DFT results

We ran PBEsol on HSE06 geometries on Al on Si's site next to interstitial F in 4H-SiC (space group P63mc) (4H polytype, charge -1, spin 1/2, on the hexagonal site of Si, about C1 symmetry, nucleus: C with 3 Si at 1.85 to 1.87 Å and 1 Al at 1.94 Å, 3.4 Å from the atom with the most spin) (remark: this charge is never the stable one) and found that its isotropic ¹³C hyperfine coupling a is 9.00 MHz, its axial ¹³C hyperfine coupling b (A∥ = a + 2b) is 4.12 MHz and its net spin on the atom (in its Voronoi cell) is 0.038 electrons.
When a substitutional nickel impurity (Ni$_{C}$) in diamond (C) (charge -2, spin 1, about C3v symmetry, nucleus: C with 4 C at 1.48 to 1.55 Å, 2.63 Å from the atom with the most spin, mean of 3 alike) is calculated with DD-PBE0 on HSE06 geometries, the isotropic ¹³C hyperfine coupling a is -5.76 MHz, the axial ¹³C hyperfine coupling b (A∥ = a + 2b) is 0.67 MHz and the net spin on the atom (in its Voronoi cell) is -0.004 electrons.
When the carbon–vacancy pair (Va$_{Ge}$–C$_{Ge}$) in Ge (at the measured lattice, charge -3, spin 1/2, about Cs symmetry, nucleus: C with 3 Ge at 1.99 to 2.00 Å, part of the defect and with the most spin) is calculated with PBEsol on HSE06 geometries, the isotropic ¹³C hyperfine coupling a is 42.6 MHz, the axial ¹³C hyperfine coupling b (A∥ = a + 2b) is 28.9 MHz and the net spin on the atom (in its Voronoi cell) is 0.337 electrons.
We ran DD-PBE0 on HSE06 geometries on a lanthanum–carbon defect pair (La$_{Al}$–C$_{Al}$) in alpha-Al$_{2}$O$_{3}$ (space group R-3c) (charge 0, spin 1/2, about C1 symmetry, nucleus: C with 3 O at 1.34 to 1.42 Å, part of the defect and with the most spin) and found that its isotropic ¹³C hyperfine coupling a is 687 MHz, its axial ¹³C hyperfine coupling b (A∥ = a + 2b) is 75.4 MHz and its net spin on the atom (in its Voronoi cell) is 0.698 electrons.
When a tantalum–carbon defect pair (Ta$_{Hf}$–C$_{O}$) in monoclinic HfO$_{2}$ (charge -2, spin 1/2, on the O site with 4 Hf at a mean 2.20 Å, about C1 symmetry, nucleus: C with 1 Ta at 2.03 Å and 3 Hf at 2.14 to 2.19 Å, part of the defect, 2.03 Å from the atom with the most spin) is calculated with DD-PBE0 on HSE06 geometries, the isotropic ¹³C hyperfine coupling a is -13.0 MHz, the axial ¹³C hyperfine coupling b (A∥ = a + 2b) is 2.79 MHz and the net spin on the atom (in its Voronoi cell) is 0.014 electrons.